{"formula": "quartz (SiO2)", "sg": "No. 154", "case": "V_O–Sn_Si center, charge -1, spin 1/2, about C1 symmetry, nucleus: Sn with 3 O at 2.02 to 2.04 Å, part of the defect and with the most spin", "xc": "PBEsol on HSE06 geometries", "remark": "the isotropic part lacks core polarization", "Fermi contact term of the ¹¹⁹Sn hyperfine interaction [MHz]": -7900, "axial component b of the tin-119 hyperfine tensor (A∥ = A_iso + 2b) [MHz]": -184}
{"formula": "rutile SnO2", "sg": "No. 136", "case": "Si_Sn, charge +1, spin 1/2, about C2v symmetry, nucleus: Sn with 6 O at 2.05 to 2.12 Å, 3.64 Å from the atom with the most spin, mean of 2 alike", "xc": "r²SCAN on HSE06 geometries", "remark": "the isotropic part lacks core polarization", "Fermi contact term of the ¹¹⁹Sn hyperfine interaction [MHz]": 28.8, "axial component b of the tin-119 hyperfine tensor (A∥ = A_iso + 2b) [MHz]": -0.52}
{"formula": "Si", "case": "H_i–Sn_Si center, charge 0, spin 1/2, about C3v symmetry, nucleus: Sn with 4 Si at 2.55 to 2.83 Å, part of the defect and with the most spin", "xc": "PBEsol on HSE06 geometries", "remark": "this charge is never the stable one; sensitive to the k-mesh; the isotropic part lacks core polarization", "Fermi contact term of the ¹¹⁹Sn hyperfine interaction [MHz]": -994, "axial component b of the tin-119 hyperfine tensor (A∥ = A_iso + 2b) [MHz]": -172}
{"formula": "wurtzite GaN", "sg": "P63mc", "case": "Sn on Ga's site next to a vacancy of Ga, charge -1, spin 1/2, about C1 symmetry, nucleus: Sn with 4 N at 1.96 to 2.11 Å, part of the defect, 4.63 Å from the atom with the most spin", "xc": "DD-PBE0 on HSE06 geometries", "remark": "the isotropic part lacks core polarization", "Fermi contact term of the ¹¹⁹Sn hyperfine interaction [MHz]": 8.55, "axial component b of the tin-119 hyperfine tensor (A∥ = A_iso + 2b) [MHz]": -0.44}
{"formula": "InGaZnO4", "sg": "P2/m", "case": "Sn on Ga's site next to a vacancy of Zn, Ga and Zn ordered in rows, charge 0, spin 1/2, about C1 symmetry, nucleus: Sn with 5 O at 1.95 to 2.05 Å, part of the defect, 4.84 Å from the atom with the most spin", "xc": "PBEsol on HSE06 geometries", "remark": "this charge is never the stable one; the isotropic part lacks core polarization", "Fermi contact term of the ¹¹⁹Sn hyperfine interaction [MHz]": 10.0, "axial component b of the tin-119 hyperfine tensor (A∥ = A_iso + 2b) [MHz]": -0.37}